First-principles data

Q: What does DD-PBE0 on HSE06 geometries give for a silicon-for-nitrogen substitution in wurtzite AlN (charge state +2, total spin 3/2, approximate point group C3v)?
A: The net spin on all the Al atoms is 0.64 electrons, the net spin on all the N atoms is 0.92 electrons and the net spin on all the Si atoms is 1.45 electrons.

Task: estimate the HSE06 result for a nitrogen-for-oxygen substitution next to a nitrogen-for-oxygen substitution in α-Al2O3 [R-3c] (q = -1, S = 1/2, approximately C1 symmetry).
Answer: net spin on all the Al atoms 0.04 electrons, net spin on all the N atoms 0.88 electrons and net spin on all the O atoms 0.07 electrons